## MnPdNi2 in Pmmm
PBE results
density of states within about 0.4 eV of the Fermi energy: 1.101 states/eV per atom
max. atomic spin moment m$_s$: 3.019 Bohr magnetons

## Ni8PI in P-4, on the lattice of Pd8PI
LDA results
magnetization M: 0.29 μB per atom

## rhombohedral Ru$_5$Ir in No. 155, -3% [11$\bar{2}$0] uniaxial strain, lateral dimensions fixed
MACE-MPA-0 (machine-learned potential) results
strain energy per atom: 30.38 meV per atom
uniaxial stress (tension positive): -23.76 GPa

## tetragonal NbMoO$_5$ in No. 107
LDA results
remark: doubtful: it includes the strain energy of another functional's geometry
formation enthalpy: -2.40 eV/atom

## orthorhombic NbIr in No. 51
PBEsol results
calculated density: 15.14 g/cm3
mean distance to the closest neighbouring atom: 2.744 Å
unit cell dimension a: 4.558 Å
b lattice parameter: 2.818 Å
c lattice constant: 4.869 Å
mean distance between the niobium site and the 12 closest atoms: 2.813 Å
lab value: NbIr (L1_0, P4/mmm): density = 15.2 g/cm³

## Zr4CP4 in I4/mmm, on the lattice of Zr4CAs4
PBEsol results
mean distance to the closest neighbouring atom: 2.507 Å
average first-shell bond length around the P site: 2.694 Å

## monoclinic HfTi$_2$Nb$_3$C$_5$N in No. 8, +6.75% shear deformation between [001] and [010]
PBE results
density of states within about 0.4 eV of the Fermi energy: 0.300 states/eV per atom
strain energy per atom: 34.76 meV per atom
stress in shear: 15.11 GPa

## W4S7Se in Pm, +1% uniaxial strain along [010], other dimensions held
rev-vdW-DF2 results
remark: doubtful
average electron effective mass: 0.63 m0

## trigonal WMo$_2$ in No. 164
LDA (VWN) results
density of states within about 0.2 eV of the Fermi energy: 0.565 states/eV per atom
average Fermi velocity: 7.613 10⁵ m/s

## cubic PbRuO$_3$ in No. 221, under 7.5 GPa
RPBE results
N(E$_F$): 0.516 states/eV per atom
electron spin polarization in an energy window around E$_F$: -9.13 %
max. atomic spin moment m$_s$: 1.044 Bohr magnetons

## karrooite (MgTi2O5) in Cmcm
PBEsol results
remark: doubtful: it includes the strain energy of another functional's geometry
formation enthalpy: -3.11 eV/atom
lab value: formation enthalpy = -2508.1 kJ/mol, or -3.2493 eV/atom (298 K)

## orthorhombic NbMoRuCo in No. 47, biaxially strained by +1.2% in the (001) plane
PBE results
maximum first-shell bond length around cobalt: 2.779 Å
out-of-plane strain ε$_⊥$ for the (001) orientation: -1.734 %

## TiSnS4 in Imma
LDA results
formation enthalpy: -0.93 eV/atom

## orthorhombic Cs$_4$Ge$_3$S$_3$ in No. 42
optB88-vdW results
remark: doubtful
density of states within about 0.2 eV of the Fermi energy: 0.277 states/eV per atom

## rhombohedral ZrTi$_3$MoN$_5$ in No. 160, biaxially strained by -2.4% in the (0001) plane
PBEsol results
out-of-plane strain ε$_⊥$ for the (0001) orientation: 2.144 %

## rock-salt rubidium bromide in No. 225
PBEsol results
average electron effective mass: 0.37 m0

## rhombohedral dichromium triselenide in No. 148
PET-OMat-S (machine-learned potential) results
formation enthalpy: -0.52 eV/atom
lab value: Cr2Se3 (γ): formation enthalpy = -246.7 kJ/mol (298.15 K, from Gibbs energy at 453 K and calorimetric entropies, electrochemical cell)

## orthorhombic CaCuOSe in No. 47
MACE-MPA-0 (machine-learned potential) results
cell volume per atom: 18.7 A^3/atom

## orthorhombic-II zirconium oxide
PBEsol results
lowest zone-center optical phonon frequency (negative if imaginary): 112.7 cm⁻¹
mean electronic dielectric constant ε$_∞$: 6.279
orientationally averaged refractive index in the long-wavelength limit: 2.506
lab value: ZrO2 (phase not stated): electronic permittivity = 4.8 (refractive index squared), refractive index = 2.2 (mean index)

## tetragonal CsRbGe$_2$Cl$_6$ in No. 123
PW91 results
orientationally averaged effective hole mass (harmonic average): 0.066 m0

## LiSbO2 in P3m1, at 1 GPa
PBE+D3(BJ) results
calculated minimum direct band gap: 1.576 eV

## tetragonal Ba$_2$ZrTiO$_6$ in No. 123, in the Sr$_2$ZrTiO$_6$ lattice
PBE results
mean distance to the closest neighbouring atom: 2.165 Å
mean distance between the barium site and the 12 closest atoms: 2.871 Å

## cubic LiMnF$_3$ in No. 198
revPBE results
remark: not the ground state
magnetization M: 1.00 μB per atom

## Ga5YN6 in P3m1
PBEsol results
orientationally averaged effective hole mass (harmonic average): 0.607 m0